double perovskite UMgBa2O6, (111) surface plane, terminated by half a layer of Mg, with BaO3 beneath, from the bulk band edges; HSE06; electron affinity χ 1.34 eV
AgInTeSe (Cc), (110) surface, ending in Se over In, Se and In, from the bulk band edges; r2SCAN+rVV10; electron affinity χ 5.13 eV
y-YPS, (103) surface plane, terminated by Si (out of SiO2), with half a layer of Y2O3, 2 O (out of SiO2) and SiO2 beneath, from the bulk band edges; HSE06; electron affinity χ -0.23 eV
Sr3Si4P6 (P21/m), (001) surface plane, terminated by 2 P, with Sr beneath, from the bulk band edges; HSE06; electron affinity χ 3.71 eV